Simulation summary

PBE run on Zr4Al2SbP in Pm finished: average DOS within approximately ±0.4 eV of the Fermi level = 0.396 states/eV per atom
PBEsol run on MnP-type NiSi in Pnma, (001) surface, 5.5 Å film finished: mean nearest-neighbour distance = 2.222 Å, distance between the top and bottom atomic planes of the slab = 3.860 Å, shortest interatomic distance d_min = 2.198 Å